crystal & space group & method & r2SCAN electron mean free path at 300 K [nm] \\
\hline
VMoP2 & P-6m2 & phonons alone in r2SCAN, at 300 K & 6.5 \\
TiWAl6 & P4/mmm & phonons alone in r2SCAN, at 300 K & 11.9 \\
Th4AlSn & I422 & phonons alone in r2SCAN, at 300 K & 4.1 \\
PaPt5 & F-43m & phonons alone in r2SCAN, at 300 K & 6.5 \\
Y3H2S2 & R-3m & phonons alone in r2SCAN, at 300 K & 6.3 \\
NbBeH & Cmcm & phonons alone in r2SCAN, at 300 K & 19.8 \\
Ti6In2H & P-3m1 & phonons alone in r2SCAN, at 300 K & 2.2 \\
Ba4InSn3 & Pmm2 & phonons alone in r2SCAN, at 300 K & 9.6 \\
CaNi3Zn2 & P6/mmm & phonons alone in r2SCAN, at 300 K & 10.7 \\
LaRuSiH & P4/nmm & phonons alone in r2SCAN, at 300 K & 7.0 \\
ZrGaAl2 & I4/mmm & phonons alone in r2SCAN, at 300 K & 18.0 \\
BaIr2Ge2 & I4/mmm & phonons alone in r2SCAN, at 300 K & 14.0 \\
Zr2AsTe & P63/mmc & phonons alone in r2SCAN, at 300 K & 4.9 \\
Sc3TcAg2 & P4/mmm & phonons alone in r2SCAN, at 300 K & 5.6 \\
Y2B3H & R-3m & phonons alone in r2SCAN, at 300 K & 6.8 \\
HfMoTe & P4/nmm & phonons alone in r2SCAN, at 300 K & 5.4 \\